First-principles data

W in Im-3m (in tension along [221], other stresses relaxed) was studied in r2SCAN, where its d(W–W) (most elongated W–W bond, tensile strain ε = 0%) equals 2.743 Å, its d(W–W) (most elongated W–W bond, tensile strain ε = 1%) equals 2.768 Å, its d(W–W) (most elongated W–W bond, tensile strain ε = 2.5%) equals 2.806 Å, its d(W–W) (most elongated W–W bond, tensile strain ε = 5%) equals 2.874 Å, its d(W–W) (most elongated W–W bond, tensile strain ε = 7.5%) equals 2.941 Å and its d(W–W) (most elongated W–W bond, tensile strain ε = 10%) equals 3.010 Å.